Calculations on the etch step (*O)2(*SiCl)SiCl + HCl(g) → (*O)2SiCl2 + *SiHCl (HCl breaking the Si-Si dimer bond; O inserted in two of its back bonds) on dimer-reconstructed Si(100)-(2×1) surface with each dimer atom capped by one Cl (cell area 1.18 nm²) with transition-state theory on RPBE//r2SCAN+rVV10 (remark: r2SCAN+rVV10 missed its lab check on barriers) yield a log10 of the rate per vacant site in s⁻¹ for barrier crossing from the gas phase, 1 Torr and 25 °C of -36.3, a log10 of the rate per vacant site in s⁻¹ for barrier crossing from the gas phase, 1 Torr and 250 °C of -19.5 and a log10 of the rate per vacant site in s⁻¹ for barrier crossing from the gas phase, 1 Torr and 600 °C of -10.5.
Calculations on the etch step (*O)Si(OH)3 + HCOOH(g) → *OH + Si(OCHO)(OH)3(g) (HCOOH breaking the last Si-O back bond; once the site has reacted with 1 H2O) on hydroxylated low-quartz SiO₂(0001) with 9.7 geminal Si-OH per nm² (cell area 1.44 nm²) with transition-state theory on ωB97M-V//r2SCAN+rVV10 (remark: r2SCAN+rVV10 missed its lab check on barriers) yield a log10 of the rate per vacant site in s⁻¹ for barrier crossing from the gas phase, 1 Torr and 25 °C of -25.5, a log10 of the rate per vacant site in s⁻¹ for barrier crossing from the gas phase, 1 Torr and 250 °C of -14.8, a log10 of the rate per vacant site in s⁻¹ for barrier crossing from the gas phase, 1 Torr and 600 °C of -8.9, a base-10 logarithm of the forward rate constant in s⁻¹ at 25 °C, with the adsorbed state as the initial state of -24.7, a base-10 logarithm of the forward rate constant in s⁻¹ at 250 °C, with the adsorbed state as the initial state of -9.4 and a base-10 logarithm of the forward rate constant in s⁻¹ at 600 °C, with the adsorbed state as the initial state of -1.2.